HSE gives a (110) slab of Co3Pt2Al (about 8 Å thick ({110} on the underlying tetragonal axes)) a density of states within about 0.2 eV of the Fermi level of 0.292 states/eV per atom, a spin polarisation near the Fermi level of -29.67 % and a largest spin moment on one atom of 2.521 μB.